Within HSE06, S on C's site in C (space group Fd-3m) (charge -1, spin 1/2, about C2v symmetry, nucleus: C with 4 C at 1.54 to 1.55 Å, 4.57 Å from the atom with the most spin, mean of 2 alike) (remark: probably depends on the cell's size) is found to have an A_iso(¹³C) of 15.6 MHz, an anisotropic ¹³C HFC A_aniso (A∥ = A_iso + 2A_aniso) of -0.13 MHz, an atomic spin population (Voronoi partitioning) of 0.004 electrons and a net s-electron spin within the atom's projector augmented-wave sphere of 0.002 electrons.